Task: estimate the r2SCAN meta-GGA result for magnesium-doped 4H-SiC (P6_3mc) containing 3.0×10²¹ cm⁻³ of substitutional Mg_C (6.25% of that sublattice) (periodic array of neutral dopants, site beside 4 Si (quasi-cubic), at the undoped r2SCAN lattice, site symmetry 1) (remark: not checked against measurements; the structure may be peculiar to so small a cell; another form is close in energy, and other methods may prefer it).
Answer: relative change in lattice parameter c on relaxing the cell 2.556 %, linear strain transverse to c on releasing the cell constraint 0.776 %, linear lattice dilation per unit dopant density 4.53 Å^3 and computed energy gap change attributable purely to doping-induced lattice strain -0.088 eV

Q: What does RPBE//rev-vdW-DF2 give for the reaction Rh(EtCp)(chd)* → Rh(cyclo[CH2CHCHCHCHCH])(EtCp)* + H* on Rh(111) precovered with 1.3 (EtCp) per nm² (1.57 nm² cell, chd: 1,3-cyclohexadiene) (remark: the reactant is unbound in this method, so this means little)?
A: The reaction barrier measured from the adsorbed reactant is 0.67 eV.

Q: What does HSE06 hybrid DFT give for the (N_O–Al_Hf) defect complex in HZO (Pc) (polar orthorhombic phase, Hf and Zr in alternate (001) planes, charge -1, spin 1/2, on the O site with 2 Hf and 1 Zr at a mean 2.11 Å, about C1 symmetry, nucleus: O with 2 Zr at 2.04 to 2.14 Å and 1 Hf at 2.13 Å, 2.89 Å from the atom with the most spin) (remark: this charge is never the stable one)?
A: The ¹⁷O hyperfine coupling (A_xx + A_yy + A_zz)/3 is -7.74 MHz, the anisotropic part b of the ¹⁷O hyperfine interaction (A∥ = a_iso + 2b) is -3.26 MHz, the ¹⁷O nuclear quadrupole coupling e²Qq/h is 1.78 MHz, the quadrupole asymmetry parameter is 0.87, the N↑ − N↓ in the atom's Voronoi cell is 0.018 electrons and the s-orbital spin population in the atom's PAW sphere is 0.001 electrons.

Q: What does HSE06 on r2SCAN geometries give for an O atom (bonded to 4 In; 2.74 Å from the defect) at an O vacancy (charge 0; the missing O was bonded to 4 In; nearest metals In at 1.9 Å, In at 2.1 Å, In at 2.3 Å, In at 2.8 Å and In at 3.9 Å) in amorphous In2O3 (remark: such values missed their lab check; a learned potential made the glass; the structure isn't a minimum in HSE06; it may ionize in a larger cell)?
A: The ¹⁷O quadrupolar coupling constant C_Q is 2.48 MHz.